Formula & Space group & Case & Method & E_strained − E_unstrained [meV per atom] & Tangential stress [GPa] \\
\hline
In2Ga2Se3Te & P3m1 & +1.2% shear strain between [11-20] and [0001] & SevenNet-l3i5+D3(BJ) (machine-learned potential) & 0.074 & 0.070 \\